With PBEsol, we obtain for Ca2NbIrO6 (Fm-3m) a ΔE$_{f}$ of -2.3 eV/atom.
With r²SCAN, we obtain for monoclinic intermetallic Ag$_{4}$Sn (C2/m, no. 12) (under biaxial strain of +1.2% in the (100) plane) (remark: doubtful) a density of electronic states g(E) within roughly 0.2 eV on either side of the Fermi level of 0.244 states/eV per atom.